| Compound | Symmetry | Case | Functional | Result |
|---|---|---|---|---|
| tetragonal ZrTi2CrN4 | P4/mmm | - | HSE06 hybrid DFT | density of states within about 0.4 eV of the Fermi energy 0.314 states/eV per atom; spin polarization near the Fermi level 7.92 %; highest spin moment of any atom 2.897 Bohr magnetons |
| tetragonal Hf5Te4 | I4/m | Sn(Hf) (13-fold site), 1/15 substitution | DFT (PBEsol) | substitution energy 1.93 eV |
| orthorhombic Ag13Pd3 | Amm2 | Zn(Pd) (next to 11 Ag and 1 Pd), 1/6 substitution | DFT (PBEsol) | substitution energy 0.01 eV |
| tetragonal Ag4CaSr3 | P4/mmm | Cd(Ag), 1/16 substitution | r²SCAN+SOC | density of states within about 0.4 eV of the Fermi energy 0.685 states/eV per atom |